Simulation summary

| crystal | space group | system | method | remark | result |
|---|---|---|---|---|---|
| GeSi7 | Amm2 | under biaxial strain of -1% in the (100) plane | optB86b-vdW | - | hole eff. mass (directional harmonic avg.) 0.216 mₑ |
| K4AgAuBi2 | C2/m | - | PBEsol | - | hole eff. mass (directional harmonic avg.) 1.161 mₑ |
| NaYGe2O6 | P4/mmm | pressure: 8 GPa | revPBE | - | hole eff. mass (directional harmonic avg.) 1.727 mₑ |
| rutile GeO2 | P42/mnm | - | PBEsol | - | hole eff. mass (directional harmonic avg.) 1.262 mₑ |
| YSc2InN4 | I4/mmm | in the YSc2GaN4 lattice | PBEsol | - | hole eff. mass (directional harmonic avg.) 0.591 mₑ |
| Ag2MgGeS4 | I-4 | - | PBE+D3(BJ) | - | hole eff. mass (directional harmonic avg.) 0.610 mₑ |
| InGa2N3 | Cm | uniaxial strain ∥ [010]: -3% | GLLB-SC | doubtful | hole eff. mass (directional harmonic avg.) 0.387 mₑ |
| InSe | - | 2D sheet, +2% uniaxial strain along the shortest lattice vector | PBE | - | hole eff. mass (directional harmonic avg.) 0.689 mₑ; strain energy 1.947 meV/atom; uniaxial stress as force per unit width (positive for tension) 0.525 N/m |
| CePbAl2O6 | R32 | -3.6% biaxial strain in the (0001) plane | PBE | - | hole eff. mass (directional harmonic avg.) 1.608 mₑ; mean biaxial stress (tension positive) -16.47 GPa |
| Mg5Sn2O7 | C2/m | - | optB86b-vdW | doubtful | hole eff. mass (directional harmonic avg.) 1.313 mₑ |
| SiO2 | Ima2 | under biaxial strain of -1.6% in the (001) plane | WC | doubtful | hole eff. mass (directional harmonic avg.) 3.435 mₑ |
| Y2O3 | P21/m | +1.5% biaxial strain in the (010) plane | PBEsol | - | hole eff. mass (directional harmonic avg.) 1.196 mₑ; strain energy 6.119 meV/atom; mean biaxial stress (tension positive) 4.908 GPa |
| Cs2LiVO4 | Cmc21 | under biaxial strain of -2% in the (001) plane | PBEsol | doubtful | hole eff. mass (directional harmonic avg.) 3.563 mₑ |
| Sr2SeSO2 | Cc | under biaxial strain of +1% in the (001) plane | PBE+D4 | - | hole eff. mass (directional harmonic avg.) 1.639 mₑ; strain energy 1.295 meV/atom; mean biaxial stress (tension positive) 0.950 GPa |
| HfGeO4 | Cmmm | - | TPSS | - | hole eff. mass (directional harmonic avg.) 1.672 mₑ |
| ScInGe2Al2O8 | Pm | pressure: 3 GPa | PBE | doubtful | hole eff. mass (directional harmonic avg.) 3.187 mₑ |
| Al2PAs | P3m1 | - | r2SCAN | - | hole eff. mass (directional harmonic avg.) 0.355 mₑ |
| HfGeSi2O8 | Pm | (010) biaxial strain, ε_∥ = +3%, ε_⊥ = 0 | PBEsol | - | hole eff. mass (directional harmonic avg.) 1.740 mₑ; strain energy 25.59 meV/atom; mean biaxial stress (tension positive) 13.69 GPa |
| Mg2InAl3O8 | Cm | - | PBEsol+D3(BJ) | - | hole eff. mass (directional harmonic avg.) 3.464 mₑ |
| ceria (CeO2) | Fm-3m | +1% biaxial strain in the (111) plane | MS2 | doubtful | hole eff. mass (directional harmonic avg.) 1.386 mₑ |
| InAlO3 | R3 | - | PBE | doubtful | hole eff. mass (directional harmonic avg.) 2.727 mₑ |
| tetragonal BaO2 | I4/mmm | uniaxial strain ∥ [110]: +3% | r2SCAN | - | hole eff. mass (directional harmonic avg.) 2.733 mₑ; strain energy 5.468 meV/atom; axial stress under uniaxial loading (tensile positive) 3.336 GPa |
| Bi2SbAsSe3Te3 | - | sheet, +2% biaxial strain in its plane | r2SCAN+SOC | doubtful | hole eff. mass (directional harmonic avg.) 0.558 mₑ |
| HfTiO4 | Pmc21 | (100) biaxial strain, ε_∥ = +1.5%, ε_⊥ = 0 | r2SCAN+D3(BJ)-ATM | - | hole eff. mass (directional harmonic avg.) 2.572 mₑ |